Simulation summary

We ran MEAM (force field) on MnCo4Ni4 in I4/mmm and found that its bulk modulus is 195 GPa.

We ran MACE-MPA-0 (machine-learned potential) on MoHf2O6 in C2/m, #12 and found that its bulk modulus is 204 GPa.

When Ca4Ag2InGa in R-3m is calculated with PET-MAD-S 1.6 (machine-learned potential), the bulk modulus is 46 GPa.

When Ni9Fe2Mn in Cmmm, #65 is calculated with SevenNet-l3i5 (machine-learned potential), the bulk modulus is 178 GPa.

We ran PET-OMat-S (machine-learned potential) on CdHgSeTe in Pmc21 and found that its bulk modulus is 37 GPa.

When ordered Cd0.8Zn0.2S0.8Se0.2 in R3m, #160 is calculated with Stillinger-Weber (force field), the bulk modulus is 64 GPa.

We ran SevenNet-0 (machine-learned potential) on LiFe3C in Pm-3m and found that its bulk modulus is 143 GPa.

We ran r²SCAN on Bi3Mg4K2Rb2Sb in I4mm, #107 and found that its bulk modulus is 22 GPa.

We ran GGA-PBEsol on Ir6VNb in P-6m2, #187 and found that its bulk modulus is 349 GPa.

We ran SevenNet-l3i5 (machine-learned potential) on Bi2Pd4Sr3Sb2 in P-3m1, #164 and found that its bulk modulus is 55 GPa.

When Ir2SbAsTe2 in P21, #4 is calculated with MACE-MPA-0 (machine-learned potential), the bulk modulus is 129 GPa.

When Zr4TiC4N in Imm2 is calculated with PET-OMat-S (machine-learned potential), the bulk modulus is 223 GPa.

When Au4Pd3TiSc in Cm, #8 is calculated with PET-MAD-S 1.6 (machine-learned potential), the bulk modulus is 132 GPa.

When Ni2HfAs2 in P-3m1, #164 is calculated with MACE-MPA-0 (machine-learned potential), the bulk modulus is 139 GPa.

When CoRu2Sc3 in P4/mmm, #123 is calculated with MACE-MPA-0 (machine-learned potential), the bulk modulus is 136 GPa.

We ran GGA-PBEsol on Al6InN7 in Imm2, #44 and found that its bulk modulus is 189 GPa.

We ran PET-OMAD-S (machine-learned potential) on ZnLi2Cu2Au4 in C2/m, #12 and found that its bulk modulus is 111 GPa.

When Cu3Pt6W2Mo in Cmmm, #65 is calculated with EAM (force field), the bulk modulus is 190 GPa.

When CuRhSe4 in P2/m, #10 is calculated with PET-OMat-S (machine-learned potential), the bulk modulus is 46 GPa.

When Al3FeLa3Si2 in P-62m, #189 is calculated with GGA-PBEsol, the bulk modulus is 81 GPa.

When Sn3Pb3S2Se4 in P-3m1, #164 is calculated with GGA-PBEsol, the bulk modulus is 57 GPa.

We ran r²SCAN on Ga2ZnY9 in Cmmm, #65 and found that its bulk modulus is 48 GPa.

When Ag5Pt3 in Cmmm, #65 is calculated with GGA-PBEsol, the bulk modulus is 170 GPa.

We ran PET-OMAD-S (machine-learned potential) on TaAgSe2S in Cmc21, #36 and found that its bulk modulus is 81 GPa.